Simulation summary

Compound, Symmetry, Method, Remark, Highest optical phonon frequency at Γ [cm^-1]
BaCaGa4O8, Imm2, r²SCAN, without LO-TO splitting, 781
Na2Sr(CO3)2, P1, r²SCAN, without LO-TO splitting, 1464
monoclinic CsUVO6, P21/c, r2SCAN+rVV10, without LO-TO splitting, 1011
Lu6(BO3)4(CO3)2(C2O4), P21/c, r²SCAN, without LO-TO splitting, 1700
monoclinic Li4Ge3Te6, C2, r2SCAN+rVV10, without LO-TO splitting, 289
rhombohedral Hg2Sn3S8, R-3m, r2SCAN+rVV10, without LO-TO splitting, 358
Al2TaO4(PO4), P2221, r2SCAN+rVV10, without LO-TO splitting, 1149
trigonal Rb4WRe2O12, P-3, r²SCAN, without LO-TO splitting, 1010
orthorhombic cesium diiodobromide (CsI2Br), Pnma, r2SCAN+rVV10, without LO-TO splitting, 166
NaBe2F5, P321, r2SCAN+rVV10, without LO-TO splitting, 991
Hg2(CN2)Cl2, P21/c, r²SCAN, without LO-TO splitting, 2130
orthorhombic Ba3Ti2O7, Fmm2, r²SCAN, without LO-TO splitting, 616